Calculated properties

| Formula | System | Functional | Result |
|---|---|---|---|
| gaseous Sr(OH)2 | name: dihydroxostrontium | ωB97X-D3(BJ) | Hirshfeld atomic charge of Sr 0.96 e; sum of the O and H Hirshfeld charges in each hydroxo ligand -0.48 e |
| gaseous Sr(O2CH) | name: (formato)strontium | ωB97X-D3(BJ) | Hirshfeld atomic charge of Sr 0.49 e; Hirshfeld charge on the formato ligand -0.49 e; Hirshfeld N_α − N_β for the Sr atom 0.97; Hirshfeld spin population on the formato ligand 0.03 |
| gaseous SrI2 | name: strontium diiodide | ωB97X-D3(BJ) | Hirshfeld atomic charge of Sr 0.84 e; Hirshfeld partial charge on each iodine atom -0.42 e |
| gaseous Sr(OH)2⁻ | doublet, anion of: dihydroxostrontium | ωB97X-D3(BJ) | Hirshfeld atomic charge of Sr 0.03 e; sum of the O and H Hirshfeld charges in each hydroxo ligand -0.51 e; Hirshfeld N_α − N_β for the Sr atom 0.98; spin population on each coordinated hydroxide from Hirshfeld analysis 0.01 |